r2SCAN+rVV10 gives an isolated slab with 4 metal-atom layers built from bulk antipolar Pbca HfO2 in the (211) orientation (indices in the a, b, c = 10.0, 5.2, 5.0 Å setting, adsorbate-free) (remark: not checked against measurements) a spacing between cation layers 1 and 2 (counted from the surface, mean of both faces) of 2.942 Å and a spacing between cation layers 2 and 3 (counted from the surface, mean of both faces) of 2.940 Å. rev-vdW-DF2 predicts that Ta(CH3O)2(NH) adsorbed on N-terminated ε-TaN(10-11) has a Ta-N bond length within the adsorbate of 2.04 Å. r2SCAN with half a core hole predicts that an O atom (neighbours In at 2.09 Å (which has 5 O), In at 2.15 Å (6 O), Ga at 2.16 Å (5 O), In at 2.38 Å (6 O)) in amorphous In-Ga oxide (In:Ga = 3:1) (defect-free, quenched sample 4, 1 eV broadening, energy scale calibrated to ZnO's measured peak) (remark: not checked against measurements; a learned potential made the glass) has a peak cross-section of the O K-edge absorption (1st of 2 peaks) of 1.17 Mb and a peak cross-section of the O K-edge absorption (2nd of 2 peaks) of 0.90 Mb. r2SCAN ΔSCF on r2SCAN+rVV10 geometries gives a surface O atom (bonded to Si, and to Hf of the adsorbate; 0.3 Å below the adsorbate-free surface's top heavy atom) beside the adsorbed product of the step O-Hf(C5H5)2Cl* + H2O → O-Hf(C5H5)2(OH)* + HCl (earlier: HfCp2Cl2 binds at O-H and loses Cl as HCl) on α-cristobalite SiO2(101) with 4.9 single silanols per nm² (coverage 0.61 per nm²) (remark: its lab check passed, but had no case like this; the product may have lower forms) a core-level O 1s binding energy (from the vacuum level of the adsorbate-free surface, calibrated to one measured line) of 536.44 eV, a core-level O 1s binding-energy shift (relative to the substrate's own line) of -1.53 eV, an initial-state part of the O 1s shift (relative to the substrate's own line) of -0.80 eV and a final-state (screening) part of the O 1s shift (relative to the substrate's own line) of -0.73 eV. ωB97M-V without VV10//ωB97X-D3(BJ) predicts that gaseous BeI (name: beryllium monoiodide) has a dipole moment of 0.84 D. DFT (PBEsol) predicts that layered hexagonal GaN, held flat (on a wurtzite-phase (0001) template at +3% epitaxial strain) (remark: not checked against measurements) has an energy relative to the wurtzite film of 421.0 meV per formula unit. r2SCAN+rVV10 predicts that a Mo atom (bonded to 6 F, and to O of the surface) of intact adsorbed MoF6 on amorphous Al2O3 with 7.2 OH per nm² (coverage 0.90 per nm²) (remark: one small patch, and a learned potential made the glass; the surface is metastable, as it has a lower form; includes a rearrangement of the slab; at best metastable, as a reacted form is lower; a bond of the surface opens) has a shortest bond length Mo-F of 1.85 Å, a longest bond length Mo-F of 2.12 Å, a bond length Mo-O (to the surface) of 1.84 Å and a height above the adsorbate-free surface's top heavy atom of -0.3 Å. r2SCAN+rVV10 predicts that the reaction Ru(tmm)(CO)3 → C7H5O3Ru* + H* (by C-H scission; Ru(tmm)(CO)3 = tricarbonyl(trimethylenemethane)ruthenium) at a full inhibitor layer of aniline (bound by aniline → C6H6N* + ½ H2; 2.0 per nm²) on bare W(110) slab (in-plane cell area 1.48 nm²) (remark: not checked against measurements) has a transition-state energy (relative to the separated reactants) of -1.34 eV, an activation barrier (from the adsorbed state) of 3.63 eV and a shift of the transition-state energy by the inhibitor (inhibited less uninhibited surface, each at its best site) of 4.44 eV. r2SCAN+rVV10 on rescaled rev-vdW-DF2 geometries gives outward migration of carbon at the Si-terminated (112) face of tetragonal WSi2 (1.2 C atoms/nm², from the most stable subsurface site within 2.15 Å of the surface to the most stable surface site) (remark: not checked against measurements; a lower route may have been missed) an overall barrier (without zero-point energy) of 0.40 eV. ωB97M-V//r2SCAN+rVV10 predicts that the reaction Mg* + Cl* + Hacnac(g) → Mg(acnac)* + HCl(g) (acnac = 4-iminopent-2-en-2-olate) at a top Mg atom (originally bonded to 5 Cl) on (10-14)-oriented MgCl2 surface (1.56 nm² slab cell) (remark: not checked against measurements) has a reaction energy of the ligand's uptake of -0.02 eV. DFT (r2SCAN) gives interstitial Si in zinc-blende ZnSe (F-43m) (remark: the guest may have taken a host atom's site) a distance from the Si atom to its nearest neighbour, Se (charge +4) of 2.30 Å. ωB97X-D3(BJ) predicts that gaseous Fe(CO)4(PH3)⁺ (doublet, cation of: tetracarbonyl(phosphine)iron) has a zero-point energy of 1.691 eV.